Simulation summary

titanium ditelluride (TiTe₂) in P6₃mc by rVV10 -> density of electronic states g(E) within roughly 0.4 eV on either side of the Fermi level 0.551 states/eV per atom
Hf₅Si₃ in P3̄1m, Mo_Hf center (8-fold site), 1 in 30 by rMS-RPBEl -> density of electronic states g(E) within roughly 0.4 eV on either side of the Fermi level 0.469 states/eV per atom
L12 VPt₃, Nb_Pt center, 1 in 24 by PBEsol -> density of electronic states g(E) within roughly 0.4 eV on either side of the Fermi level 1.058 states/eV per atom, spin polarization near E_F 53.07 %, maximum local spin moment 1.453 μ_B
W2RuAl5 in P4/mmm, Sn substituting for Al (next to 8 Al and 4 W), 1 in 20 by PBEsol -> density of electronic states g(E) within roughly 0.4 eV on either side of the Fermi level 0.629 states/eV per atom
SnGe2 in Pmm2, neutral Ge vacancy (site 4 of 8), 24-atom cell by r2SCAN -> density of electronic states g(E) within roughly 0.4 eV on either side of the Fermi level 0.233 states/eV per atom
TaB in P21/m by LDA -> density of electronic states g(E) within roughly 0.4 eV on either side of the Fermi level 0.219 states/eV per atom
Ba₂IrRh₃Ga₁₀ in Cm by HSE06 -> density of electronic states g(E) within roughly 0.4 eV on either side of the Fermi level 0.370 states/eV per atom, mixing energy relative to BaIr₂Ga₅ and BaRh₂Ga₅ in the Immm structure -0.090 meV/atom
hexagonal Sb2Te in P-3m1, Lu substituting for Sb (site 1 of 3), 1 in 24 by optB88-vdW -> density of electronic states g(E) within roughly 0.4 eV on either side of the Fermi level 0.256 states/eV per atom
Au₅Ag₂In₆Sb₂ in P1 by r2SCAN -> density of electronic states g(E) within roughly 0.4 eV on either side of the Fermi level 0.299 states/eV per atom
Mg₂Ir₅AlB₂ in P4/mbm, Fe_Ir center (4-fold site), 1 in 20 by PBEsol -> density of electronic states g(E) within roughly 0.4 eV on either side of the Fermi level 0.357 states/eV per atom, spin polarization near E_F -10.30 %, net magnetic moment of the simulation cell (spin only) 1.1 μ_B, maximum local spin moment 1.137 μ_B
La2Rh3Ni in R-3m, Au substituting for Rh, 1 in 12 by optB88-vdW -> density of electronic states g(E) within roughly 0.4 eV on either side of the Fermi level 0.657 states/eV per atom
La₂Ir₃AgSb₄ in C222 by r2SCAN -> density of electronic states g(E) within roughly 0.4 eV on either side of the Fermi level 0.445 states/eV per atom
TiNb2Mo in Fm-3m, W substituting for Nb, 1 in 32 by PBEsol -> density of electronic states g(E) within roughly 0.4 eV on either side of the Fermi level 1.326 states/eV per atom
Mg₃Cu₈In in P3m1 by r2SCAN -> density of electronic states g(E) within roughly 0.4 eV on either side of the Fermi level 0.348 states/eV per atom
TaMoN in P4/nmm, Co_Mo center, 1 in 8 by r2SCAN -> density of electronic states g(E) within roughly 0.4 eV on either side of the Fermi level 0.315 states/eV per atom, spin polarization near E_F 6.92 %, net magnetic moment of the simulation cell (spin only) 2.168 μ_B, maximum local spin moment 1.760 μ_B
Pt₂NiGa in P4/mmm by r2SCAN -> density of electronic states g(E) within roughly 0.4 eV on either side of the Fermi level 0.778 states/eV per atom
A15 Mo₃Ir, Hf_Mo center, 4.17% Hf by PBEsol (remark: doubtful) -> density of electronic states g(E) within roughly 0.4 eV on either side of the Fermi level 1.071 states/eV per atom
Ca2Zn3Ga4Al in P-4m2, Cd substituting for Al, 1 in 4 by PBEsol -> density of electronic states g(E) within roughly 0.4 eV on either side of the Fermi level 0.311 states/eV per atom
Zr₄ZnGa in P4/mcc by MS-PBEl -> density of electronic states g(E) within roughly 0.4 eV on either side of the Fermi level 1.178 states/eV per atom
ordered Sn₀.₄Ge₀.₆ in I4₁ by optB88-vdW -> density of electronic states g(E) within roughly 0.4 eV on either side of the Fermi level 0.070 states/eV per atom
Y2Pd5Ge2 in P4/mmm by PBEsol -> density of electronic states g(E) within roughly 0.4 eV on either side of the Fermi level 0.372 states/eV per atom
YCu₃Al₂ in Cmmm, Zr_Y center, 1 in 6 by r2SCAN -> density of electronic states g(E) within roughly 0.4 eV on either side of the Fermi level 0.367 states/eV per atom
TiPtSe₃Te in P3m1, neutral Hᵢ center, 24-atom cell by optB86b-vdW -> density of electronic states g(E) within roughly 0.4 eV on either side of the Fermi level 0.519 states/eV per atom
ZrTi₂Al₅ in I4/mmm, Ge_Al center (next to 8 Al and 4 Zr), 1 in 25 by vdW-DF-C09 -> density of electronic states g(E) within roughly 0.4 eV on either side of the Fermi level 0.524 states/eV per atom